DFT results

1. rhombohedral MoB₂, Sc substitutional on Mo (Sc(Mo)), substitution level 1/8: r²SCAN+SOC substitution energy E_sub -0.70 eV
2. AlRhRuTi in F4̄3m, Zn substitutional on Al (Zn(Al)), substitution level 1/8: r²SCAN+SOC substitution energy E_sub 1.54 eV
3. InN in F4̄3m, Re substitutional on In (Re(In)), substitution level 1/16: MACE-MPA-0 (machine-learned potential) substitution energy E_sub 2.10 eV
4. AlZn₂Ba₂ in C2/m, Au substitutional on Zn (Au(Zn)) (9-fold site), substitution level 1/12: PET-OMAD-S (machine-learned potential) substitution energy E_sub -1.03 eV
5. WAlO4 in Cmmm, Mo substituting for W, 1 in 4: r²SCAN (remark: doubtful: the cell's symmetry or starting geometry may have kept it from a lower structure) substitution energy E_sub 0.42 eV
6. Cu₃Si in Pmmn, Fe substitutional on Cu (Fe(Cu)) (site 1 of 2), substitution level 1/24: PBEsol substitution energy E_sub 0.08 eV
7. Ga₆PAs₂Sb₃ in P1, Si substitutional on Sb (Si(Sb)) (site 3 of 3), substitution level 1/6: r²SCAN substitution energy E_sub 0.63 eV
8. beta-As₂Te₃, Pb substitutional on As (Pb(As)), substitution level 1/14: SG4 (remark: doubtful: it includes the strain energy of another functional's geometry) substitution energy E_sub 0.12 eV